Simulation summary

A gain peak (mostly the antisymmetric stretch of H bonded to Ge and Si) in the infrared difference spectrum (after less before, reacting groups only, field normal to the surface, 20 cm-1 line width) of the step Ge2H6(g) → Ge2H5* + H* (at neighbouring atoms of two dimers in one row (bare Si and bare Ge)) on clean Si(001)-2×1 (2.4 nm² cell) was studied in r²SCAN+rVV10 (remark: not checked against measurements; the product may have lower forms), where its IR intensity increase ΔI per cell, as one line of the same peak height equals 200 km/mol. A gain peak (mostly the O-H stretch of weakly hydrogen-bonded OH bonded to Si; the higher in wavenumber of 2 such) in the infrared difference spectrum (after less before, reacting groups only, field normal to the surface, 20 cm-1 line width) of the step Hf-O-H* + AlMe3 → Hf-O-AlMe2* + CH4 (earlier: HfCl4 binds at O-H and loses Cl as HCl, then H2O replaces the grafted group's Cl with OH, releasing HCl (three times)) on α-cristobalite SiO2(101) with a single-silanol density of 4.9 nm⁻² (supercell cross-section 1.6 nm²) was studied in r²SCAN+rVV10 (remark: not checked against measurements; the product may have lower forms), where its IR intensity increase ΔI per cell, as one line of the same peak height equals 11 km/mol. A gain peak (mostly the symmetric C-H stretch of CH3 bonded to Al) in the infrared difference spectrum (after less before, reacting groups only, field normal to the surface, 20 cm-1 line width) of the step AlMe3 → AlMe2* + Me* on clean Mo(110) (supercell cross-section 1.1 nm²) was studied in r²SCAN+rVV10 (remark: not checked against measurements; the product may have lower forms), where its IR intensity increase ΔI per cell, as one line of the same peak height equals 9.3 km/mol. Within r²SCAN+rVV10, a gain peak (mostly the wag of CH2 bonded to C and Zn) in the infrared difference spectrum (after less before, reacting groups only, field normal to the surface, 20 cm-1 line width) of the step O-H* + ZnEt2 → O-ZnEt* + C2H6 on a-InGaZnO4 surface at a coverage of 6.9 OH/nm² (supercell cross-section 1.2 nm²) (remark: not checked against measurements; one small patch, and a learned potential made the glass; noisy force constants; the product may have lower forms) is found to have an IR intensity increase ΔI per cell, as one line of the same peak height of 11 km/mol.